Crystal & Symmetry & Functional & IP [eV] \\
\hline
GaSi₃C₃N (010) & Pm & r2SCAN & 5.02 \\
Sr₃Nb₂O₈ (101̄1) & R3̄m & r2SCAN & 5.20 \\